First-principles data

With r2SCAN+rVV10, we obtain for rhombohedral Ga2Zn2MnP4 (R3m, #160) a formation energy of -0.41 eV per atom.

Calculations on Mg2SiO4 (I-4) with DFT (r2SCAN) yield a formation energy of -2.92 eV per atom. When Mg2SiO4 (forsterite, Pnma) is measured, the formation enthalpy is -2178.5 kJ/mol (298 K).

Calculations on monoclinic Ir4B (P2_1/m, #11) with DFT (r2SCAN) yield a volumetric mass density of 19.72 g/cm3, a signed distance to the hull of all other phases (positive above) of 56 meV/atom, a crystal binding energy relative to isolated atoms of 7.00 eV per atom and a DOS(EF) of 0.56 per eV per atom.

Calculations on triclinic Cu6Mo (P-1, #2) with DFT (r2SCAN) yield a volumetric mass density of 9.33 g/cm3, a signed distance to the hull of all other phases (positive above) of 32 meV/atom, a crystal binding energy relative to isolated atoms of 4.11 eV per atom and a DOS(EF) of 0.33 per eV per atom.